| crystal | symmetry | theory | site-resolved magnetic moment (Ti) [Bohr magnetons] |
|---|---|---|---|
| TiV6Al | Amm2 | r²SCAN | 0.03 |